Computed values

- MnGa2O4 [C2/m], (110) surface, 11.5 Å film: PBEsol (remark: not the ground state) specific surface energy 1.0 J m⁻²
- CoCrAs2 [Pmn21]: PBEsol N(E) within ~0.4 eV of E$_{F}$ 0.643 states/eV per atom, spin polarization ratio near the Fermi energy -31.41 %, highest spin moment of any atom 1.897 Bohr magnetons
- FeZn [P4/mmm, No. 123]: PBEsol N(E) within ~0.2 eV of E$_{F}$ 0.477 states/eV per atom, mean carrier speed at the Fermi energy 4.691 10⁵ m/s, spin polarization ratio near the Fermi energy -31.34 %, highest spin moment of any atom 2.339 Bohr magnetons
- KSrRhH$_{6}$ [F-43m, No. 216], (110) facet, d$_{slab}$ = 5.4 Å: HISS ionization potential 6.1 eV
- CsCaSbBr$_{6}$ [P312, No. 149], (11-20) facet, d$_{slab}$ = 14.7 Å: HISS ionization potential 7.3 eV
- TiVWSi6 [P2], neutral W vacancy, 36-atom cell, from the pure elements: PET-OMAD-S (machine-learned potential) energy of formation 3.2 eV
- SrSn2Te3 [Immm], (010) surface, 9.6 Å film: HSE06 specific surface energy 0.3 J m⁻²
- RaPtBiO$_{6}$ [P312, No. 149], neutral point defect Va$_{O}$, 27-atom supercell, elemental reference states: PBEsol (remark: doubtful: the cell isn't fully relaxed) energy of formation 1.2 eV
- Sr$_{2}$CeO$_{4}$ (distrontium cerate) [Pbam, No. 55], (010) facet, d$_{slab}$ = 5.1 Å: HISS+SOC conduction band minimum below the vacuum level 1.0 eV
- BeZnGe2As4 [I-4], (100) surface, 8.3 Å film: PBEsol ionization potential 4.9 eV
- HfNi$_{4}$Si$_{2}$ [P4$_{2}$/mnm, No. 136], neutral point defect Ni$_{Si}$, 28-atom supercell, elemental reference states: r2SCAN energy of formation 2.1 eV
- Al$_{3}$GaSb$_{3}$As [R3m, No. 160]: LDA harmonic mean of the directional hole effective masses 0.178 m_e, E$_{mix}$ (ref. Al$_{3}$GaSb$_{4}$ and Al$_{3}$GaAs$_{4}$, both P-43m) 21.30 meV atom⁻¹
- WMoS2Te2 [R3m], Bi substituting for S (next to 3 Mo), 1 in 8: r²SCAN+rVV10 energy of substitution 2.3 eV
- HfZrTa$_{2}$Si$_{2}$ [I4mm, No. 107], (100) facet, d$_{slab}$ = 9.5 Å: BEEF-vdW work function φ 4.3 eV
- Ta8Nb3 [C2/m]: PET-OMat-S (machine-learned potential) bulk elastic modulus 181 GPa
- Ni2BiS [Pmma], sheet, 2 layers: vdW-DF2 work function φ 4.5 eV
- MgCd$_{2}$ZnO$_{4}$ [Cm, No. 8]: PBEsol (remark: doubtful: it relaxed to a cell whose proportions differ from the given one's by over 8%) theoretical largest spacing between adjacent energy levels near the Fermi level 0.458 eV, theoretical occupied-unoccupied gap 0.458 eV
- Ru$_{5}$Sn$_{7}$ [I4mm, No. 107]: r2SCAN (remark: doubtful: the average over energy may be far from the value at the Fermi level itself, and can even change the other way) N(E) within ~0.4 eV of E$_{F}$ 0.662 states/eV per atom
- IrRhPd [P-3m1], (0001) surface, 13.3 Å film: r2SCAN average nearest-neighbor distance 2.683 Å, film thickness (nucleus to nucleus) 11.03 Å, smallest interatomic separation 2.665 Å
- Cu$_{3}$AsSSe$_{3}$ [Cm, No. 8], point defect Ge$_{As}$, 1/4 substitution: OFR2 (remark: doubtful: it includes the strain energy of another functional's geometry) energy of substitution -1.0 eV
- RuFeIr$_{3}$, (001) thin film, thickness t ≈ 10 Å (ordered-cell indices), Pt substitution at the outermost Ir sites: BEEF-vdW N(E) within ~0.2 eV of E$_{F}$ 1.215 states/eV per atom, spin polarization ratio near the Fermi energy 6.89 %, highest spin moment of any atom 2.192 Bohr magnetons
- Ca$_{2}$SiO$_{4}$ (dicalcium silicate) [C2/c, No. 15], (001) facet, d$_{slab}$ = 14.9 Å: SevenNet-l3i5 (machine-learned potential) specific surface energy 0.7 J m⁻²
- Sc3In2GaN6 [P-3m1], C substituting for N (next to 3 Ga and 3 In), 1 in 18: HSE06 (remark: doubtful: it includes the strain energy of another functional's geometry) energy of substitution 3.4 eV
- Ru3PtGeSi3, (110) film, about 11 Å thick, with V for the outermost Si: r2SCAN N(E) within ~0.2 eV of E$_{F}$ 0.485 states/eV per atom, spin polarization ratio near the Fermi energy 24.56 %, highest spin moment of any atom 1.681 Bohr magnetons